Simulation summary

Calculations on Pd9Ga2Sb (space group P4/mmm) with r²SCAN yield a ΔHf of -0.44 eV/atom. With r²SCAN, we obtain for LaAgGa3 (space group I-4m2) a ΔHf of -0.57 eV/atom. Calculations on RhPdGe2 (space group Pmc21) with r²SCAN yield a ΔHf of -0.51 eV/atom. Calculations on Na3U2NpN6 (space group C2/m) with r²SCAN yield a ΔHf of -1.22 eV/atom. With r2SCAN+rVV10, we obtain for C20H44N4NiO4P2S4 (space group P-1) a ΔHf of -0.30 eV/atom. Calculations on Ag2MnSiSe4 (space group I-42m) with r2SCAN+rVV10 yield a ΔHf of -0.44 eV/atom. Calculations on Sr4PdBi8 (space group Pmm2) with r2SCAN+rVV10 yield a ΔHf of -0.69 eV/atom. Calculations on VCrMn2 (space group Fm-3m) with r²SCAN yield a ΔHf of -0.15 eV/atom. With r2SCAN+U+rVV10, we obtain for AgMnCl5 (space group Cc) a ΔHf of -0.89 eV/atom. With r2SCAN+rVV10, we obtain for CsYCuBr5 (space group C2/c) a ΔHf of -1.64 eV/atom. With r²SCAN, we obtain for Mg3WPt12 (space group P4/mmm) a ΔHf of -0.55 eV/atom. Calculations on Cs2MnSiSe4 (space group Fddd) with r2SCAN+rVV10 yield a ΔHf of -1.12 eV/atom. With r²SCAN, we obtain for FeAuO (space group Cm) a ΔHf of -0.75 eV/atom. Calculations on Y3Au2Al7 (space group R-3m) with r²SCAN yield a ΔHf of -0.65 eV/atom. Calculations on Ca6N3HI2 (space group P-3m1) with r²SCAN yield a ΔHf of -1.22 eV/atom. Calculations on NiCu2Zn (space group C2/m) with r²SCAN yield a ΔHf of -0.08 eV/atom.